1. Mn3FeP8 (space group P2/m): PBE cell volume per atom 13.2 Å³ per atom
2. InB5N6 (space group P-62m): rev-vdW-DF2 calculated direct band gap 2.298 eV
3. normal spinel manganese gallium oxide: PET-OMat-S (machine-learned potential) bulk elastic modulus 157 GPa
4. tetragonal N2 Sb1 Zr2 (space group I4/mmm, #139), at 2 GPa: r2SCAN unit cell dimension a 3.719 Å, lattice parameter c 12.66 Å, ρ 6.303 g/cm^3, avg. NN distance rNN 2.368 Å, ⟨dNN⟩ (Sb site, 22-fold coordination) 3.629 Å